DFT results

When Sc4CSe2S (space group I-4m2) is calculated with BEEF-vdW, the formation energy from the elements is -1.40 eV atom⁻¹.